Computed values

With r2SCAN+U, we obtain for ferberite (FeWO4) (space group P2/c) a crystal density of 7.46 g/cc and an energy above the lowest-energy combination of other phases of -78 meV atom⁻¹. As measured, it has a density of 7.51 g/cm³ (ferberite, natural mineral).

With r2SCAN+rVV10, we obtain for tetragonal SrZrSb (space group I4/mmm) (remark: the magnetic order is undecided) a maximum atomic magnetic moment μ_max of 0.08 Bohr magnetons, a μ_0M of 0.03 T, an absolute spin polarisation at the Fermi level of 6 % and a FM stabilisation energy against the most favourable competing order of 3 meV per magnetic atom.

With DFT-HSE06, we obtain for NaBaSr4GeSe5 (space group Amm2) a computed E_g (direct) of 2.06 eV and a computed E_g^SOC of 1.97 eV.

With DFT-r2SCAN, we obtain for rhombohedral Sr3Mg5Se8 (space group R-3m) an electronic part of the relative permittivity at the r²SCAN level of 5.50.

Calculations on the (001) surface of Bi2OSe2 (space group P4/nmm) with r2SCAN+rVV10 yield an electron affinity (semilocal DFT) of 4.45 eV and a depth of the valence band maximum below the vacuum level in semilocal DFT of 5.34 eV.

With DFT-r2SCAN, we obtain for V2Mo4O17 (space group P-1) a total magnetic moment per atom of 0.00 Bohr magnetons per atom.

Calculations on LuCu3O6 (space group C2/m) with r2SCAN+U+rVV10 yield a crystal density of 6.96 g/cc and an energy above the lowest-energy combination of other phases of 128 meV atom⁻¹.

Calculations on a (40-41) slab of rhombohedral Zr8O3N9 (space group R-3) with DFT-r2SCAN yield an E_vac − E_VBM of 5.16 eV.

Calculations on monoclinic CuIn3Se5 (space group Pm) with r2SCAN+rVV10 yield a G-modulus of 19 GPa and a Young modulus of 49 GPa.

Calculations on orthorhombic Zn4GaAlAs2Se4 (space group Pmm2) with DFT-r2SCAN yield a B_0 of 67 GPa.

With DFT-PBEsol, we obtain for MgRhIn (space group F-43m) a cell volume per atom of 20.0 Å^3/atom.

With DFT-r2SCAN, we obtain for a hydrogen interstitial defect in cubic MnCo3 (space group Fm-3m) a H binding energy (one added atom) of -0.51 eV, a relaxation volume of one H interstitial of 2.9 Å3, a change in total magnetization of the cell upon insertion of one H atom of -0.33 Bohr magnetons and a net magnetic moment reduction caused by one added H atom of 0.33 Bohr magnetons.